Compound & Space group & Case & Theory & Result & measured \\
\hline
orthorhombic YNb$_{3}$O$_{6}$ & Immm & - & r²SCAN & enthalpy of formation -2.90 eV/atom & - \\
BiSnCl5 & Pca21 & - & r²SCAN+rVV10 & V/N 26.5 Å³ per atom & - \\
monoclinic RhSiSb & C2/m & - & r²SCAN+rVV10 & enthalpy of formation -0.46 eV/atom & - \\
ZnNi2GeO5 & C2 & - & r²SCAN+U & calculated band-gap energy 0.84 eV & - \\
tetragonal CuOsO$_{3}$ & I4$_{1}$22 & no spin & r²SCAN+U & enthalpy of formation -0.80 eV/atom & - \\
(101) tetragonal CaF$_{2}$ surface & P4$_{2}$/mnm & - & r²SCAN & E$_{surf}$ 0.66 J m-2 & CaF2 (fluorite, Fm-3m): surface energy = 0.45 J/m² (controlled cleavage) \\
cubic Mo$_{5}$O$_{12}$ & Ia-3d & - & r²SCAN+U & enthalpy of formation -1.93 eV/atom & - \\
Hf2Ti3Fe6Co2Sn3 & R-3m & - & r²SCAN & magnetic moment 0.00 Bohr magnetons per atom & - \\